Computed values

Within OFR2, BaZnGe [P-6m2, #187] is found to have a density of states within about 0.2 eV of the Fermi level of 0.448 states/eV per atom and a mean Fermi velocity of 1.929 10⁵ m/s.
Ga2AlP2Sb [Cm, #8] was studied in DFT (LDA), where its transverse speed of sound in a polycrystal equals 3.166 km/s and its elastic Debye temperature equals 371.9 K.